DFT results

Compound & Symmetry & Functional & Remark & Energy relative to the I-42m order [meV/atom] \\
\hline
GaZn$_{2}$AgO$_{4}$ & #39 & vdW-DF-cx & doubtful: it includes the strain energy of another functional's geometry & 34.80 \\